* Ga3AlPSb3 (space group Amm2): PET-OMat-S (machine-learned potential) atomic volume 27.8 Å^3/atom
* B5N3PAs (space group Imm2), biaxially strained by +3% in the (100) plane: DFT (PBEsol) energy relative to the unstrained structure 26.39 meV per atom, ⟨σ∥⟩ (tension positive) 15.67 GPa
* K2GeH6 (space group Fm-3m), on the lattice of K2SiH6: DFT-LDA (remark: without LO-TO splitting) ω_max(Γ) 1646 cm-1
* CuTl3P2Te2 (space group P-4m2): HSE06 hybrid DFT (remark: doubtful: the run may have ended in a false, metastable or unconverged electronic or spin state) calculated bandgap 0.18 eV